Crystal & Symmetry & Case & Theory & Remark & Result \\
\hline
TiIn & P4/mmm & - & rSCAN & - & DOS near E$_{F}$ (about ±0.2 eV) 0.712 states/eV per atom; average v$_{F}$ 4.003 10⁵ m/s \\
intermetallic Pd$_{2}$AuIn & Fm$\bar{3}$m & - & PBE & - & DOS near E$_{F}$ (about ±0.2 eV) 0.393 states/eV per atom; average v$_{F}$ 8.797 10⁵ m/s \\
η-Sn$_{4}$Au & Ccce & - & PBE & - & DOS near E$_{F}$ (about ±0.2 eV) 0.421 states/eV per atom \\
V$_{6}$SiAs & Pm$\bar{3}$ & uniaxially strained by -1.5% along [001], zero transverse strain & SCAN & - & DOS near E$_{F}$ (about ±0.2 eV) 0.966 states/eV per atom \\
hafnium zirconium molybdenum nitride (Hf$_{2}$ZrMoN$_{4}$) & P2/m & - & optB86b-vdW & - & DOS near E$_{F}$ (about ±0.2 eV) 0.265 states/eV per atom \\
Fe$_{2}$PCl & - & two-dimensional structure, uniaxial ε = +1% along the shortest lattice translation & LDA (VWN) & doubtful: the cells may differ in a second way, such as a distortion that only some of them made, so their differences needn't come from the stated change & DOS near E$_{F}$ (about ±0.2 eV) 0.736 states/eV per atom; spin polarization P close to the Fermi level -12.05 %; maximum site-projected spin moment 2.045 μ_B \\
GaBBi$_{2}$ & P3m1 & biaxial ε$_{∥}$ = +1.6%, (0001) plane & PBE & - & DOS near E$_{F}$ (about ±0.2 eV) 0.220 states/eV per atom; mean in-plane stress σ$_{∥}$ (positive = tensile) 1.456 GPa \\
titanium tantalum oxide (TiTaO$_{4}$) & I$\bar{4}$m2 & - & PBEsol & - & DOS near E$_{F}$ (about ±0.2 eV) 0.687 states/eV per atom; spin polarization P close to the Fermi level 88.14 %; maximum site-projected spin moment 0.639 μ_B \\
vanadium silver gallium silicide (V$_{2}$Ag$_{4}$GaSi) & R$\bar{3}$m & - & LDA & - & DOS near E$_{F}$ (about ±0.2 eV) 0.988 states/eV per atom; spin polarization P close to the Fermi level 67.56 %; maximum site-projected spin moment 2.326 μ_B \\
intermetallic CoPtAl$_{2}$ & P4/mmm & - & LDA (VWN) & - & DOS near E$_{F}$ (about ±0.2 eV) 0.471 states/eV per atom; average v$_{F}$ 4.938 10⁵ m/s; spin polarization P close to the Fermi level -0.31 %; maximum site-projected spin moment 0.635 μ_B \\
YFe2B2 & I4/mmm & - & r2SCAN & - & DOS near E$_{F}$ (about ±0.2 eV) 0.492 states/eV per atom; spin polarization P close to the Fermi level -44.28 %; maximum site-projected spin moment 1.090 μ_B \\
L12 Ni3Ge & Pm-3m & - & r2SCAN & doubtful & DOS near E$_{F}$ (about ±0.2 eV) 0.483 states/eV per atom \\
Ga & Cmce & -2.4% uniaxial strain along [010], other dimensions held & PW91 & - & DOS near E$_{F}$ (about ±0.2 eV) 0.220 states/eV per atom \\
TaNbC2 & R-3m & -0.5% biaxial strain in the (0001) plane & MS2 & - & DOS near E$_{F}$ (about ±0.2 eV) 0.316 states/eV per atom; average v$_{F}$ 7.892 10⁵ m/s \\
intermetallic Au$_{3}$In & Pm$\bar{3}$m & - & PBEsol+SOC & - & DOS near E$_{F}$ (about ±0.2 eV) 0.321 states/eV per atom \\
tungsten tantalum carbide (WTaC$_{2}$) & P4/mmm & in the NbTaC$_{2}$ lattice & rSCAN & - & DOS near E$_{F}$ (about ±0.2 eV) 0.416 states/eV per atom; average v$_{F}$ 8.049 10⁵ m/s \\